DFT results

formula & space group & system & method & result \\
\hline
Mg6Pd3Sn & P4/mmm & - & DFT-PBEsol & shear modulus of elasticity 20 GPa; Young's modulus 54 GPa \\
Ge3As4(100) surface & I-42m & - & DFT (r2SCAN) & E_surf 0.6 J/m² \\
Ag2CuSbSe4 & I-42m & - & hybrid DFT (HSE06) & theoretical lowest direct bandgap 0.32 eV; theoretical E_gap with SO coupling 0.23 eV; ρ 5.69 g/cm^3; energy above the lowest-energy combination of other phases 24 meV atom⁻¹ \\
MoO3 & Pmc21 & - & r2SCAN+rVV10 & shear modulus of elasticity 46 GPa; Young's modulus 121 GPa \\
Bi2GaS4 & P-4m2 & - & r2SCAN+rVV10 & magnetization M 0.0 μB per atom \\
ordered Cd0.5Zn0.5Te & I-42d & - & HSE06+D3, of the electrons alone, at long wavelengths & Δn 0.020; real part of the refractive index 2.682 \\
CoNiSi4 & R-3m & spin-orbit: if heavy & isotropic Eliashberg theory in r2SCAN & superconducting critical temperature Tc from the isotropic Eliashberg equations 0.0 K \\
HfOBr2 & Imm2 & - & DFT (r2SCAN) & formation energy from the elements -2.3 eV per atom \\
Zr2NbO2N3 & Cmc21 & - & DFT (r2SCAN) & ρ 5.26 g/cm^3; energy above the lowest-energy combination of other phases 0 meV atom⁻¹; cohesive energy 7.01 eV per atom \\
Sc5Ta2B12 & C2/m & - & DFT (r2SCAN) & theoretical band gap Eg 0.0 eV \\
ErCuO2 & P63/mmc & - & r2SCAN+U, harmonic & lowest optical phonon frequency at Γ from r2SCAN+U (negative if imaginary) 28 1/cm; r2SCAN+U wavenumber of the highest optical mode at Γ excluding the non-analytical term 734 1/cm; lowest phonon frequency at cell-doubling wave vectors (r2SCAN+U, negative if imaginary) 19 1/cm; frequency of the most unstable phonon mode from r²SCAN+U (negative, or 0 if all modes are stable) 0 1/cm; highest r2SCAN+U phonon frequency 734 1/cm; average vibrational frequency from r2SCAN with a Hubbard U correction 296 1/cm \\
LiIn4Se5 & I4/m & - & DFT (r2SCAN) & ρ 6.04 g/cm^3; cohesive energy 3.11 eV per atom; D(EF) 0.283 per eV per atom \\